Simulation summary

Experimentally, Si3N4 (amorphous) has an electronic permittivity of 4.2. Experimentally, Si3N4 (phase not stated) has a refractive index of 2.03 (at 589 nm). According to GGA-PBEsol, willemite-II Si3N4 has a mean electronic relative permittivity of 4.732, a long-wavelength refractive index (mean over directions) of 2.175 and a birefringence (extraordinary less ordinary index) of 0.000.
According to GGA-PBE, NaLiZrMoO6 [R3, No. 146] has a mean electronic relative permittivity of 5.483, a long-wavelength refractive index (mean over directions) of 2.342 and a birefringence (extraordinary less ordinary index) of -0.024.
According to GGA-PBEsol, YInGa2Al2N6 [P1, No. 1] has a mean electronic relative permittivity of 5.948 and a long-wavelength refractive index (mean over directions) of 2.439.
At the r²SCAN level, ordered KBr0.5Cl0.5 [P4/mmm, No. 123] shows a mean electronic relative permittivity of 2.344, a long-wavelength refractive index (mean over directions) of 1.531 and a birefringence (extraordinary less ordinary index) of -0.003.
According to GGA-PBEsol, ordered Rb0.5Na0.5F [P4/mmm, No. 123] has a mean electronic relative permittivity of 2.038, a long-wavelength refractive index (mean over directions) of 1.428 and a birefringence (extraordinary less ordinary index) of -0.006.
At the GGA-PBEsol level, Sn2SiGe3N8 [Pm, No. 6] shows a mean electronic relative permittivity of 5.793 and a long-wavelength refractive index (mean over directions) of 2.407.
As measured, LiNbO3 (R3c) has an electronic permittivity of 4.5 (single crystal, at 1060 nm, square of refractive index at 1.06 um) and a refractive index of 2.29 (single crystal, at 633 nm, listed as n0). At the r²SCAN level, LiNbO3 [C2/c, No. 15] shows a mean electronic relative permittivity of 3.986 and a long-wavelength refractive index (mean over directions) of 1.997.
At the GGA-PBEsol level, YScAlInN4 [Pmm2, No. 25] shows a mean electronic relative permittivity of 8.514 and a long-wavelength refractive index (mean over directions) of 2.918.